Sr2In2Si2PN5 (P1) | vdW-DF2 (remark: doubtful: it includes the strain energy of another functional's geometry) | E_f -0.71 eV/atom